- Si(111), H-capped at every top Si atom, with Br in place of 5.2 H per nm², removal of one surface atom as SiBr(g), surface area of 1.15 nm² per cell: rev-vdW-DF2//r2SCAN+rVV10 (remark: not checked against measurements; an upper bound) removal energy (at the easiest site found, with any ligands taken from the surface) 5.71 eV
- AlN(10-10), with one F on each top Al and one H on each top N, after adsorbing 2.2 HF per nm², removal of one surface atom as AlF3(g), surface area of 0.93 nm² per cell: HSE06//r2SCAN+rVV10 (remark: not checked against measurements; a rebuilt layer, which a real surface needn't reach; an upper bound) removal energy (at the easiest site found, with any ligands taken from the surface) 4.22 eV
- α-quartz SiO2(0001) with 9.7 geminal silanols per nm², after adsorbing 1.4 HCl per nm², removal of one surface atom as H2O(g), 1.44 nm² cell: r2SCAN+rVV10 (remark: not checked against measurements; an upper bound) removal energy (at the easiest site found, with any ligands taken from the surface) 0.85 eV
- rearranged form of amorphous Si3N4 with F and NH, after replacing 3.4 N per nm² by 3 F each, removal of one surface atom as SiF4(g), surface area of 1.16 nm² per cell: rev-vdW-DF2//r2SCAN+rVV10 (remark: not checked against measurements; a rebuilt layer, which a real surface needn't reach; an upper bound; one patch of a glass that a learned potential made) removal energy (at the easiest site found, with any ligands taken from the surface) 3.26 eV
- Cl-covered Ge(100) at 1.6 Cl atoms/nm², starting from the clean p(2×2) buckled-dimer surface, removal of one surface atom as GeCl(g), surface area of 1.28 nm² per cell: rev-vdW-DF2//r2SCAN+rVV10 (remark: not checked against measurements; an upper bound) removal energy (at the easiest site found, with any ligands taken from the surface) 3.72 eV
- Pt(110) + 13.8 Cl/nm² (adsorbed on the bare surface), removal of one surface atom as PtCl3(g), surface area of 0.87 nm² per cell: rev-vdW-DF2//r2SCAN+rVV10 (remark: not checked against measurements; a rebuilt layer, which a real surface needn't reach; an upper bound) removal energy (at the easiest site found, with any ligands taken from the surface) 2.60 eV
- initially clean bixbyite Y2O3(111) after adsorption of 9.3 HCl/nm², removal of one surface atom as YCl3(g), surface area of 1.94 nm² per cell: rev-vdW-DF2//r2SCAN+rVV10 (remark: not checked against measurements; a rebuilt layer, which a real surface needn't reach; an upper bound) removal energy (at the easiest site found, with any ligands taken from the surface) 2.56 eV
- fluorine-modified α-Al2O3(0001) (2.9 O/nm² of the bare surface replaced, each by 2 F), removal of one surface atom as AlF3(g), surface area of 1.37 nm² per cell: HSE06//r2SCAN+rVV10 (remark: not checked against measurements; an upper bound) removal energy (at the easiest site found, with any ligands taken from the surface) 5.08 eV
- Cu(100) + 11.8 H/nm² (adsorbed on the bare surface), removal of one surface atom as CuH(g), surface area of 1.01 nm² per cell: RPBE//r2SCAN+rVV10 (remark: not checked against measurements; an upper bound) removal energy (at the easiest site found, with any ligands taken from the surface) 2.79 eV
- Ag(111) + 10.4 I/nm² (adsorbed on the bare surface), removal of one surface atom as AgI(g), surface area of 0.86 nm² per cell: r2SCAN+rVV10 (remark: not checked against measurements; a rebuilt layer, which a real surface needn't reach; an upper bound) removal energy (at the easiest site found, with any ligands taken from the surface) 2.55 eV
- Si0.5Ge0.5(100)-(2×1), with one Cl on each dimer atom, removal of one surface atom as GeCl(g), 1.23 nm² cell: RPBE//r2SCAN+rVV10 (remark: not checked against measurements; an upper bound; one random arrangement of the alloy) removal energy (at the easiest site found, with any ligands taken from the surface) 3.73 eV
- Mo(110) + 1.2 H/nm² (adsorbed on the bare surface), removal of one surface atom as Mo(g), surface area of 0.84 nm² per cell: r2SCAN+rVV10 (remark: not checked against measurements; an upper bound) removal energy (at the easiest site found, with any ligands taken from the surface) 7.51 eV
- initially bare amorphous InGaZnO4 surface after substitution of 2 F for each of 3.4 O atoms per nm², removal of one surface atom as InF3(g), surface area of 1.16 nm² per cell: HSE06//r2SCAN+rVV10 (remark: not checked against measurements; a rebuilt layer, which a real surface needn't reach; an upper bound; one patch of a glass that a learned potential made) removal energy (at the easiest site found, with any ligands taken from the surface) 6.14 eV
- initially bare InP(110), after adsorbing 4.1 HBr per nm², removal of one surface atom as PBr3(g), 1.47 nm² cell: HSE06//r2SCAN+rVV10 (remark: not checked against measurements; an upper bound) removal energy (at the easiest site found, with any ligands taken from the surface) 5.43 eV
- diamond(100)(2×1) + 23.7 O/nm², adsorbed on the bare symmetric-dimer surface, removal of one surface atom as CO(g), surface area of 1.01 nm² per cell: RPBE//r2SCAN+rVV10 (remark: not checked against measurements; a rebuilt layer, which a real surface needn't reach; an upper bound; r2SCAN+rVV10's magnetism here may be an artefact) removal energy (at the easiest site found, with any ligands taken from the surface) 1.57 eV
- Al(100) + 6.3 Cl/nm² (adsorbed on the bare surface), removal of one surface atom as AlCl3(g), surface area of 1.27 nm² per cell: RPBE//r2SCAN+rVV10 (remark: not checked against measurements; a rebuilt layer, which a real surface needn't reach; an upper bound) removal energy (at the easiest site found, with any ligands taken from the surface) 0.35 eV
- initially bare amorphous HfO2, after adsorbing 10.0 HCl per nm², removal of one surface atom as HfCl4(g), 1.20 nm² cell: r2SCAN+rVV10 (remark: not checked against measurements; a rebuilt layer, which a real surface needn't reach; an upper bound; one patch of a glass that a learned potential made) removal energy (at the easiest site found, with any ligands taken from the surface) 1.56 eV
- hydroxylated bixbyite In2O3(111), with 3.4 bridging OH per nm², after adsorbing 2.3 HF per nm², removal of one surface atom as InF3(g), 1.78 nm² cell: r2SCAN+rVV10 (remark: not checked against measurements; a rebuilt layer, which a real surface needn't reach; an upper bound) removal energy (at the easiest site found, with any ligands taken from the surface) 7.04 eV
- HCl/β-Ga2O3(010) (reconstructed, initially bare, HCl coverage 5.1 nm⁻²), removal of one surface atom as GaCl3(g), surface area of 1.37 nm² per cell: RPBE//r2SCAN+rVV10 (remark: not checked against measurements; a rebuilt layer, which a real surface needn't reach; an upper bound) removal energy (at the easiest site found, with any ligands taken from the surface) 1.51 eV
- initially bare rutile TiO2(110), after replacing 7.8 O per nm² by 2 Cl each, removal of one surface atom as TiCl4(g), 1.15 nm² cell: HSE06//r2SCAN+rVV10 (remark: not checked against measurements; a rebuilt layer, which a real surface needn't reach; an upper bound; sensitive to the slab's thickness) removal energy (at the easiest site found, with any ligands taken from the surface) -0.71 eV
- fluorinated rutile SnO2(110) slab (initially 4.7 terminal F nm⁻² and 4.7 μ-F nm⁻²) with 3.1 O nm⁻² exchanged for 2 F each, removal of one surface atom as SnF4(g), surface area of 1.29 nm² per cell: HSE06//r2SCAN+rVV10 (remark: not checked against measurements; a rebuilt layer, which a real surface needn't reach; an upper bound; sensitive to the slab's thickness) removal energy (at the easiest site found, with any ligands taken from the surface) 0.43 eV
- fluorinated wurtzite ZnO(0001) (5.6 bridging F/nm²) after substitution of 0.9 O/nm² by 2 F each, removal of one surface atom as ZnF2(g), surface area of 1.08 nm² per cell: HSE06//r2SCAN+rVV10 (remark: not checked against measurements; a rebuilt layer, which a real surface needn't reach; an upper bound; the polar slab has an unscreened field) removal energy (at the easiest site found, with any ligands taken from the surface) 3.58 eV
- MgO(100) (initially clean) + 8.5 HCl(ads) per nm², removal of one surface atom as MgCl2(g), surface area of 1.41 nm² per cell: r2SCAN+rVV10 (remark: not checked against measurements; a rebuilt layer, which a real surface needn't reach; an upper bound) removal energy (at the easiest site found, with any ligands taken from the surface) 3.55 eV
- Ru(0001) + 1.3 Cl/nm² (adsorbed on the bare surface), removal of one surface atom as Ru(g), surface area of 0.76 nm² per cell: RPBE//r2SCAN+rVV10 (remark: not checked against measurements; an upper bound) removal energy (at the easiest site found, with any ligands taken from the surface) 7.31 eV
- Ni(111) + 1.6 S/nm² (adsorbed on the bare surface), removal of one surface atom as Ni(g), surface area of 0.62 nm² per cell: r2SCAN+rVV10 (remark: not checked against measurements; an upper bound; its electronic state is in doubt) removal energy (at the easiest site found, with any ligands taken from the surface) 5.87 eV
- bare Ir(111), removal of one surface atom as Ir(g), 0.76 nm² cell: RPBE//r2SCAN+rVV10 (remark: not checked against measurements; an upper bound) removal energy (at the easiest site found, with any ligands taken from the surface) 8.04 eV